Formula; Space group; Method; Mean distance from the Bi site to its first shell of neighbours [Å]
Bi₂SSeTe; P2₁/m; r²SCAN+D3(BJ); 2.923
Bi₂SSe₂; C2/m; r²SCAN+D3(BJ); 2.854